Calculated properties

At the DFT-r2SCAN level, a neutral Co vacancy in YCo3Ni2 (P6/mmm) shows a change in total cell magnetization due to one vacancy of -1.39 μB. According to DFT-r2SCAN, ScRh2Sn2 (P4/nmm, No. 129) (spin-paired calculation) has a mean atomic volume of 20.0 Å³/atom. According to DFT-r2SCAN, a (10-11) slab of Ru2Ir5 (R-3m, No. 166) has a surface energy per unit area of 2.72 J/m². At the DFT-PBEsol level, Cr3B2 (P4/mbm, No. 127) shows a formation energy per atom of -0.48 eV/atom. According to DFT-r2SCAN, a (31-1) slab of Ta2Nb2C3 (C2/m, No. 12) (remark: on (31−1), next to Nb and Ta) has a r2SCAN dissociative adsorption energy of H2O (adjacent fragments) of -1.90 eV. At the r2SCAN+rVV10 level, a (221) slab of AgGaTeSe (Cc, No. 9) shows a surface energy per unit area of 0.47 J/m². At the DFT-r2SCAN level, Ti2CrB6 (P6/mmm) shows an energy above the convex hull of competing phases of 13 meV per atom and a D(EF) of 0.24 per eV per atom. At the DFT-r2SCAN level, RbTaB2O6 (Pmn21, No. 31) shows a net spin moment of 0.00 μB/atom. According to DFT-r2SCAN, boron in an interstitial position in ScZr3N (Pm-3m, No. 221) has a binding energy of a single interstitial B atom of 0.63 eV, a ΔV on adding one B atom of 8.4 Å3 and a B-induced change in net cell magnetic moment (one atom added) of 0.00 μB. At the DFT-PBEsol level, a (011) slab of TiTa4W3 (Pmmm, No. 47) shows a surface energy per unit area of 3.14 J/m². According to DFT-r2SCAN, SrO3 (Aea2) has a calculated density of 3.95 g/cm³, an energy above the convex hull of competing phases of 71 meV per atom and a crystal binding energy relative to isolated atoms of 4.09 eV/atom. According to DFT-r2SCAN, Ba2Rh5Sn4 (Fmmm, No. 69) has a modulus of rigidity (G) of 40 GPa and a Young's modulus (Y) of 106 GPa. According to r2SCAN+rVV10, Sc4Ir7Ga6 (Im-3m, No. 229) has an incompressibility of 186 GPa. According to DFT-HSE06, CaInCrS4 (Imma, No. 74) has a calculated bandgap of 2.58 eV. According to DFT-r2SCAN, BaSr2O3 (P-3m1, No. 164) has an energy of the self-trapped hole level above the valence band maximum of 1.35 eV and a self-trapping energy of the hole polaron of 0.47 eV. At the r2SCAN+rVV10 level, MnTi7S24 (P1, No. 1) shows a calculated density of 3.20 g/cm³, an energy above the convex hull of competing phases of 28 meV per atom and a crystal binding energy relative to isolated atoms of 4.54 eV/atom.